First-principles data

[transition-state theory on HSE06-D3(BJ)//r2SCAN+rVV10] amorphous SiO2 with 4.1 OH per nm², etch step (*O)3Si(OH) + COF2(g) → (*O)3SiF + COF(OH)(g) (COF2 replacing OH), at a site where one Si atom starts bonded to O at 1.59, O at 1.61, O at 1.64, O at 1.65 Å, 1.45 nm² cell (remark: r2SCAN+rVV10 missed its lab check on barriers; one patch of a glass that a learned potential made; one site of one small amorphous model; the surface is metastable, as it has a lower form): log10 of the rate of crossing the barrier in s⁻¹ (from the gas at 1 Torr, per free site, 25 °C) = -17.7, log10 of the rate of crossing the barrier in s⁻¹ (from the gas at 1 Torr, per free site, 250 °C) = -10.1, log10 of the rate of crossing the barrier in s⁻¹ (from the gas at 1 Torr, per free site, 600 °C) = -5.8, log10 of the rate constant of crossing the barrier in s⁻¹ (from the adsorbed state, 25 °C) = -12.9, log10 of the rate constant of crossing the barrier in s⁻¹ (from the adsorbed state, 250 °C) = -2.6, log10 of the rate constant of crossing the barrier in s⁻¹ (from the adsorbed state, 600 °C) = 2.8